DFT results

Formula & Space group & Theory & Result \\
\hline
Ca4Sb2S & I-42d & r2SCAN+rVV10 & elastic stiffness constant C$_{11}$ 86.3 GPa; elastic stiffness constant C$_{12}$ 30.2 GPa; elastic stiffness constant C$_{13}$ 18.6 GPa; elastic stiffness constant C$_{33}$ 69.0 GPa; elastic stiffness constant C$_{44}$ 13.7 GPa; elastic stiffness constant C$_{66}$ 23.1 GPa \\
Pd$_5$SbSe & P4/mmm & r2SCAN & elastic stiffness constant C$_{11}$ 176 GPa; elastic stiffness constant C$_{12}$ 110 GPa; elastic stiffness constant C$_{13}$ 125 GPa; elastic stiffness constant C$_{33}$ 166 GPa; elastic stiffness constant C$_{44}$ 43.5 GPa; elastic stiffness constant C$_{66}$ 11.8 GPa \\
Y$_3$Cu$_4$Ge$_4$ (yttrium copper germanide) & Immm & r2SCAN & elastic stiffness constant C$_{44}$ 66.8 GPa; elastic stiffness constant C$_{55}$ 71.1 GPa; elastic stiffness constant C$_{66}$ 89.9 GPa \\
Mg$_4$In$_2$Ga$_5$ intermetallic & P2/m & r2SCAN & elastic stiffness constant C$_{44}$ 31.9 GPa; elastic stiffness constant C$_{55}$ 16.2 GPa; elastic stiffness constant C$_{66}$ 30.1 GPa; elastic stiffness constant C$_{15}$ -2.5 GPa; elastic stiffness constant C$_{25}$ -0.5 GPa; elastic stiffness constant C$_{35}$ 1.8 GPa \\
YScAu$_4$Al$_2$ intermetallic & R$\bar{3}$m & r2SCAN & elastic stiffness constant C$_{11}$ 176 GPa; elastic stiffness constant C$_{12}$ 98.5 GPa; elastic stiffness constant C$_{13}$ 95.5 GPa; elastic stiffness constant C$_{33}$ 98.2 GPa; elastic stiffness constant C$_{44}$ 39.0 GPa; elastic stiffness constant C$_{14}$ -17.5 GPa \\
Sr$_4$Pt$_3$Si (strontium platinum silicide) & Pmm2 & r2SCAN & elastic stiffness constant C$_{44}$ 26.4 GPa; elastic stiffness constant C$_{55}$ 21.2 GPa; elastic stiffness constant C$_{66}$ 21.0 GPa \\
Cu$_2$AgAu$_6$ intermetallic & C2/m & r2SCAN & elastic stiffness constant C$_{11}$ 178 GPa; elastic stiffness constant C$_{12}$ 141 GPa; elastic stiffness constant C$_{13}$ 121 GPa; elastic stiffness constant C$_{22}$ 162 GPa; elastic stiffness constant C$_{23}$ 147 GPa; elastic stiffness constant C$_{33}$ 168 GPa \\
Y$_3$Al$_{11}$ intermetallic & Immm & r2SCAN & elastic stiffness constant C$_{11}$ 123 GPa; elastic stiffness constant C$_{12}$ 57.3 GPa; elastic stiffness constant C$_{13}$ 62.9 GPa; elastic stiffness constant C$_{22}$ 133 GPa; elastic stiffness constant C$_{23}$ 60.1 GPa; elastic stiffness constant C$_{33}$ 116 GPa \\
Eu$_5$Pd$_2$ intermetallic & C2/c & r2SCAN & elastic stiffness constant C$_{11}$ 44.2 GPa; elastic stiffness constant C$_{12}$ 18.9 GPa; elastic stiffness constant C$_{13}$ 22.9 GPa; elastic stiffness constant C$_{22}$ 40.4 GPa; elastic stiffness constant C$_{23}$ 23.7 GPa; elastic stiffness constant C$_{33}$ 51.8 GPa \\
PrFeGe$_2$O$_7$ & P2$_1$/c & r2SCAN+U & elastic stiffness constant C$_{46}$ -3.3 GPa \\
Co$_3$Ni$_2$Ir$_3$ intermetallic & C2/m & r2SCAN & elastic stiffness constant C$_{44}$ 132 GPa; elastic stiffness constant C$_{55}$ 78.8 GPa; elastic stiffness constant C$_{66}$ 112 GPa; elastic stiffness constant C$_{15}$ 20.6 GPa; elastic stiffness constant C$_{25}$ -41.4 GPa; elastic stiffness constant C$_{35}$ 39.4 GPa \\
Ca$_4$GdO(BO$_3$)$_3$ & Cm & r2SCAN & elastic stiffness constant C$_{44}$ 29.1 GPa; elastic stiffness constant C$_{55}$ 45.4 GPa; elastic stiffness constant C$_{66}$ 52.9 GPa; elastic stiffness constant C$_{15}$ 2.7 GPa; elastic stiffness constant C$_{25}$ 0.0 GPa; elastic stiffness constant C$_{35}$ 4.5 GPa \\